Calculated properties

formula & method & remark & result \\
\hline
diffusion of Ru along the Σ3 (111) symmetric tilt grain boundary with a [1$\bar{1}$0] tilt axis in bcc Mo & RPBE & the same calculation in r2SCAN missed its lab check & migration barrier of the Ru interstitial or interstitialcy (along [1-10]) 1.31 eV; migration barrier of the Ru interstitial or interstitialcy (along [11-2]) 1.31 eV \\
Ru migration along the Σ5 (310)[001] symmetric tilt grain boundary in fcc Cu & PBEsol & the same calculation in r2SCAN missed its lab check; may depend on the cell's width & migration barrier of the Ru interstitial or interstitialcy (along [1-30]) 1.51 eV \\